FeCo8 (space group I4/mmm) by r2SCAN → magnetisation 2.07 T, spin polarisation at Fermi level -60 %
KPb2AcCl8 (space group Pmmm) by r2SCAN+rVV10 → nearest neighbours (Pb–Cl) 2.83 Å, nearest neighbours (Ac–Cl) 2.98 Å, nearest neighbours (K–Cl) 3.11 Å
Ca2PdCu2 (space group Immm) by r2SCAN → absorption of a small sphere in water (400 to 700 nm) 25 μm²/μm³, absorption of a small sphere in water (700 to 1350 nm) 7.8 μm²/μm³
Ti2FeRh (space group P4/mmm) by r2SCAN → colour CIELAB (L*) 77, colour CIELAB (a*) 3, colour CIELAB (b*) 5, colour CIELAB (C*) 6
YNiPt (space group P-62m) by r2SCAN → formation energy -0.8 eV/atom
In2(C2O4)(SeO3)2·4H2O (space group P-1) by r2SCAN+rVV10 → volume 11 Å³/atom
Ca2Co2GeN (space group Immm) by r2SCAN (remark: metallic, and in good metals electrons carry most of the heat) → bulk over shear modulus 2.04, longitudinal sound speed 5.53 km/s, transverse sound speed 3.01 km/s, mean sound speed 3.36 km/s, Debye temperature 387 K, minimum lattice thermal conductivity 0.96 W/(m K)
Sr2Cu2ZnAl (space group Ibam) by r2SCAN → formation energy -0.1 eV/atom
SrNiBi3 (space group Pmn21) by r2SCAN+rVV10 → reflectance (450 nm) 55 %, reflectance (550 nm) 56 %, reflectance (633 nm) 59 %, reflectance (650 nm) 59 %
Ba2Au5Sb3 (space group Ibam) by r2SCAN+rVV10 → electrons per atom (filled shells, Sb 5p) 3.9, band centre from the Fermi level (filled shells, Sb 5p) -3.36 eV
CuZn2MnSe4 (space group I-42m) by r2SCAN → shear modulus 18.9 GPa, Young's modulus 51.4 GPa, Poisson ratio 0.36, density 5.21 g/cm³, hydrostatic bulk modulus 62.7 GPa, universal anisotropy index 1.1
Rb2CuAsO4 (space group P21/m) by r2SCAN → quadrupole coupling size (As) 51.0 MHz, highest NQR line (As) 28.1 MHz
Al2TiCl8 (space group P21/c) by r2SCAN+U+rVV10 → energy above hull 21 meV/atom, density 2.25 g/cm³
Au3In2Ga2 (space group C2/m) by r2SCAN → interband ε2 (3 eV) 11, interband ε2 (5 eV) 3.5
8-manganese tetraphosphide by r2SCAN → electron effective mass 1.50 m_e
Pd5Ag2Bi2 (space group C2/m) by r2SCAN → volume 18 Å³/atom
AgSb6Te10 (space group R-3m) by r2SCAN+rVV10 → electrons per atom (filled shells, Ag 4d) 9.8, band centre from the Fermi level (filled shells, Ag 4d) -4.30 eV, electrons per atom (filled shells, Sb 5s) 1.9, band centre from the Fermi level (filled shells, Sb 5s) -9.06 eV, electrons per atom (filled shells, Sb 5p) 2.8, electrons per atom (filled shells, Te 5s) 1.9
YFe2Si2 (space group I4/mmm) by r2SCAN → log moment slope with log volume 0.69, hydrostatic bulk modulus 127 GPa
Ba2MgPt3Sb4 (space group P-4m2) by r2SCAN+rVV10 → resistivity times mean free path along worst axis 58.4 ×10⁻¹⁶ Ω m²
ZnNbF6 (space group P-1) by r2SCAN → magnetisation 0.11 T
Y2Ni2In3 (space group C2/m) by r2SCAN → shear modulus 36.0 GPa, Young's modulus 95.1 GPa, Poisson ratio 0.32, density 7.38 g/cm³, hydrostatic bulk modulus 88.0 GPa, universal anisotropy index 0.80
LiMg2Ag (space group Fm-3m) by r2SCAN → reflectance (450 nm) 60 %, reflectance (550 nm) 15 %, reflectance (633 nm) 86 %, reflectance (650 nm) 88 %
Rb2ReF7 (space group C2/c) by r2SCAN → quadrupole coupling size (Re) 1071 MHz, highest NQR line (Re) 316 MHz
ScNiGa3 (space group Pnma) by r2SCAN → nearest neighbours (Ni–Ga) 2.34 Å, nearest neighbours (Sc–Ga) 2.84 Å